Calculated properties

IrAs3 [Im-3], O on As's site by HSE06 -> ε(−1/0) − Ev 0.06 eV, Ec − ε(−1/0) 0.70 eV
MnInGaS4 [R3m] by r²SCAN + SOC -> MAE/V 0.079 MJ/m³, magnetic anisotropy energy (MAE) 0.074 meV per magnetic atom
CrSb2Sc6 [P-62m] by r²SCAN -> mean spins by Hirshfeld partitioning (Cr) 3.04 μB
Fe2Ni6Rh [C2/m] by r²SCAN + SOC -> μ_orb of Fe (spins ∥ [1 0 −0.31]) 0.055 μB, μ_orb of Rh (spins ∥ [1 0 −0.31]) 0.052 μB, orbital magnetic moment of iron with spins along the b axis 0.058 μB, orbital magnetic moment of rhodium with spins along the b axis 0.052 μB
AsS2Sr4 [Cmcm] by HSE06 -> calculated smallest direct band-gap energy Eg,dir 0.66 eV
AuGe3La4 [Pmm2] by r²SCAN -> electric field gradient Vzz at Au 30.8 ×10²¹ V/m², (Vxx − Vyy)/Vzz at the Au site 0.54, magnitude of CQ(Au) 408 MHz, highest ν_NQR(Au) 214 MHz
AuGeMg2 [Pmmn], 197Au Mössbauer spectrum by r²SCAN -> gold quadrupole splitting Δ 0.09 mm/s, electric field gradient Vzz at Au 0.84 ×10²¹ V/m², (Vxx − Vyy)/Vzz at the Au site 0.07
NbTi on amorphous SiO2 by r²SCAN (remark: a learned potential made the glass; the effective work function missed its lab check) -> rigid work of separation 2.639 J/m2
IrInGe [P4/nmm], 193Ir Mössbauer spectrum by r²SCAN -> iridium quadrupole splitting Δ 0.25 mm/s, electric field gradient Vzz at Ir 1.60 ×10²¹ V/m², (Vxx − Vyy)/Vzz at the Ir site 0.00
Cd2CuGaSe4 [I-42m], mobile holes (h⁺) by HSE06 + SOC -> Seebeck coefficient at 900 K and a carrier concentration of 1e+18 cm⁻³ 704 μV K⁻¹, Seebeck coefficient at 900 K and a carrier concentration of 1e+19 cm⁻³ 508 μV K⁻¹, Seebeck coefficient at 900 K and a carrier concentration of 1e+20 cm⁻³ 314 μV K⁻¹, Seebeck coefficient at 900 K and a carrier concentration of 1e+21 cm⁻³ 149 μV K⁻¹
strontium dodecahydro-closo-dodecaborate [P31c], at 300 K by r²SCAN -> percentage contribution of four-phonon processes to the scattering of heat-carrying phonons 9, percentage of κ_lat carried by phonon coherences 8
Ag2CoF7Ni [Imma] by r²SCAN+U shifted to the HSE06 gap -> refractive index n along [100] at λ = 589 nm 1.67, n (E ∥ b, λ = 589 nm) 1.84, refractive index along the c axis at 589 nm 2.59
cadmium(II) oxide [R3m] by HSE06 + SOC -> intrinsic electrical conductivity divided by the relaxation time at 600 K 0.00025 ×10¹⁸ per Ω m s, intrinsic electrical conductivity divided by the relaxation time at 900 K 0.014 ×10¹⁸ per Ω m s
HfMg2O4 [C2/m], substitutional F on the O site, site 4i at 0.16 0 0.32, in the growth that favours it most by r²SCAN with HSE06 band edges (remark: further charges may be stable) -> defect formation energy of the 0 charge state for EF at the valence band edge 1.02 eV
AgCs2F6 [I4/mmm] by r²SCAN -> in-plane (ab) electron effective mass 4.4 mₑ, effective electron mass in the c direction 36 mₑ
BZO [I4/mcm], substitutional Nb on the Zr site by r²SCAN with HSE06 band edges (remark: further charges may be stable) -> ε(0/+1) − Ev 3.84 eV, Ec − ε(0/+1) 0.86 eV